DFT results

SCAN+rVV10 predicts that triclinic Be4Sn4P4BiSb3 (P1) (remark: doubtful: it includes the strain energy of another functional's geometry) has a mixing energy relative to BeSnPBi and BeSnPSb in the Cc structure of 0.991 meV per atom. SOGGA predicts that a nanosheet of ordered In0.5Ga0.5S0.5Se0.5 has an E_vac − E_VBM of 5.9 eV. DFT (r2SCAN) gives a neutral S vacancy (site 3 of 4) in trigonal ZrMoS4 (P-3m1) (48-site supercell, all Δμ = 0 relative to the elemental phases) (remark: doubtful: it includes the strain energy of another functional's geometry) a defect formation energy of 3.5 eV. hybrid DFT (HSE06) predicts that a (10-10) surface slab of BaRh2In (roughly 12 angstroms thick, using the ordered phase's crystallographic axes, outermost rhodium atoms replaced by cobalt) has a computed band gap of 0.0 eV. GW (G₀W₀@PBE) predicts that monoclinic Y2Se3(010) (C2/c) (film 12.0 angstroms in thickness) has a computed Eg^dir of 3.286 eV. hybrid DFT (HSE06) gives tetragonal RbGdTe4(100) (P4/nbm) (film 10.1 angstroms in thickness) a computed band gap of 1.5 eV. r2SCAN+D3(BJ) predicts that a nanosheet of monoclinic In3Ga3SeTe5 (Cm) (1L) (remark: doubtful) has an E_vac − E_VBM of 5.3 eV. MACE-MPA-0 (machine-learned potential) gives orthorhombic Ni5Ag3 (Fmmm) a bulk modulus K of 131 GPa.